Task: estimate the PET-OMAD-S (machine-learned potential) result for tetragonal Cd4MgSeTe4 in I-4m2, tetragonal.
Answer: volume per atom 32.8 A^3/atom

Q: What does LDA give for rhombohedral HfSe2 in R-3m, rhombohedral ((0001) plane strained biaxially by +1.5%)?
A: The volume per atom is 24.8 A^3/atom.

Task: estimate the GFN1-xTB (tight binding) result for monoclinic Si7C in Cm, monoclinic.
Answer: volume per atom 19.0 A^3/atom

Q: What does PBEsol give for cubic Ba6ZrS8 in Fm-3m, cubic?
A: The volume per atom is 31.8 A^3/atom.